| Compound | Case | Method | Remark | Core-level Mg 2p3/2 binding-energy shift (relative to the substrate's own line) [eV] |
|---|---|---|---|---|
| bare MgO(100) | surface Mg atom (bonded to 5 O, and to O of the adsorbate; 0.1 Å above the adsorbate-free surface's top heavy atom; one of 2 alike) beside reacted acetylacetone (enol) (split into C5H7O2 (on Mg) and H (on O)), coverage 0.71 per nm² | PBEsol ΔSCF on r²SCAN+rVV10 geometries | other products may be lower | 0.53 |